Calculated properties

SrAu2Ga2Sn in P-3m1, #164 was studied in DFT (r2SCAN), where its CIE L* equals 89, its color coordinate a* equals 1, its colour coordinate b* equals 5 and its CIELAB chroma C* equals 5.
Ca2Zn5Ge3 in Ibam, #72 was studied in DFT (r2SCAN), where its CIE L* equals 78, its color coordinate a* equals -1, its colour coordinate b* equals -2 and its CIELAB chroma C* equals 2.
Ca2LaRh in Cmcm, #63 was studied in DFT (r2SCAN), where its CIE L* equals 78, its color coordinate a* equals 1, its colour coordinate b* equals 5 and its CIELAB chroma C* equals 5.
Within DFT (r2SCAN), Ba2IrZn3Sn4 in P-4m2, #115 is found to have a CIE L* of 81, a color coordinate a* of -3, a colour coordinate b* of 11 and a CIELAB chroma C* of 11.
Within DFT (r2SCAN), La2Pt4Ga3Ge in P-4m2, #115 is found to have a CIE L* of 76, a color coordinate a* of 6, a colour coordinate b* of 3 and a CIELAB chroma C* of 7.
SrCaPd4 in F-43m, #216 was studied in DFT (r2SCAN), where its CIE L* equals 81, its color coordinate a* equals -1, its colour coordinate b* equals 12 and its CIELAB chroma C* equals 12.
HfTaNiP in P21/m, #11 was studied in DFT (r2SCAN), where its CIE L* equals 73, its color coordinate a* equals 3, its colour coordinate b* equals 1 and its CIELAB chroma C* equals 3.
Within DFT (r2SCAN), hcp Tc is found to have a CIE L* of 84, a color coordinate a* of 1, a colour coordinate b* of 0.00 and a CIELAB chroma C* of 1.
Sr2AuGe2 in C2/m, #12 was studied in DFT (r2SCAN), where its CIE L* equals 70, its color coordinate a* equals -2, its colour coordinate b* equals -5 and its CIELAB chroma C* equals 6.
Sr2AuGa7 in P4mm, #99 was studied in DFT (r2SCAN), where its CIE L* equals 81, its color coordinate a* equals 2, its colour coordinate b* equals 0.00 and its CIELAB chroma C* equals 2.
Within DFT (r2SCAN), FeNp2N3 in Immm, #71 is found to have a CIE L* of 65, a color coordinate a* of -2, a colour coordinate b* of 3 and a CIELAB chroma C* of 3.
Within r2SCAN+rVV10, NiAu2Bi4 in R-3m, #166 is found to have a CIE L* of 87, a color coordinate a* of 0.00, a colour coordinate b* of 0.00 and a CIELAB chroma C* of 0.00.
Au12Ge in Im-3 was studied in DFT (r2SCAN), where its CIE L* equals 84, its color coordinate a* equals -1, its colour coordinate b* equals 4 and its CIELAB chroma C* equals 4.
Within DFT (r2SCAN), Co2Pt3Zn in P4/mmm, #123 is found to have a CIE L* of 82, a color coordinate a* of -1, a colour coordinate b* of 1 and a CIELAB chroma C* of 1.
Within DFT (r2SCAN), Ca3Au2Si4 in C2/m, #12 is found to have a CIE L* of 71, a color coordinate a* of -1, a colour coordinate b* of 2 and a CIELAB chroma C* of 2.
Within DFT (r2SCAN), NbNiGa in P63/mmc is found to have a CIE L* of 78, a color coordinate a* of 3, a colour coordinate b* of 1 and a CIELAB chroma C* of 3.